## orthorhombic Zn6PtRh (Pmm2)
DFT (r2SCAN) results
remark: metallic, and in good metals electrons carry most of the heat
K/G: 3.10
longitudinal wave speed cL: 4.42 km s⁻¹
transverse sound velocity: 2.10 km s⁻¹
average sound speed v_avg: 2.36 km s⁻¹
Debye temperature θD: 293 K
theoretical minimum κL: 0.83 W/(m·K)

## orthorhombic GaSc2Ge2 (Immm)
DFT (r2SCAN) results
remark: metallic, and in good metals electrons carry most of the heat
K/G: 1.92
longitudinal wave speed cL: 5.32 km s⁻¹
transverse sound velocity: 2.95 km s⁻¹
average sound speed v_avg: 3.29 km s⁻¹
Debye temperature θD: 370 K
theoretical minimum κL: 0.89 W/(m·K)

## Ca2ZnSb2 (Cmc21)
r2SCAN+rVV10 results
K/G: 1.62
longitudinal wave speed cL: 3.96 km s⁻¹
transverse sound velocity: 2.31 km s⁻¹
average sound speed v_avg: 2.56 km s⁻¹
Debye temperature θD: 252 K
theoretical minimum κL: 0.52 W/(m·K)

## Tl6TeO12 (R-3)
DFT (r2SCAN) results
K/G: 3.17
longitudinal wave speed cL: 4.43 km s⁻¹
transverse sound velocity: 2.09 km s⁻¹
average sound speed v_avg: 2.35 km s⁻¹
Debye temperature θD: 293 K
theoretical minimum κL: 0.84 W/(m·K)